Computed values

Task: estimate the r2SCAN+U+rVV10 result for Mn2FeO3F [Ima2, no. 46].
Answer: formation energy -2.1 eV per atom

Task: estimate the r2SCAN result for YB2C2 [I4/mcm, no. 140].
Answer: formation energy -0.5 eV per atom

Q: What does HSE06 give for Lu3GaO6 [P2_1/c, no. 14]?
A: The formation energy is -3.2 eV per atom.

Task: estimate the r2SCAN+U+rVV10 result for RbCoO2 [P4/nmm, no. 129].
Answer: formation energy -1.4 eV per atom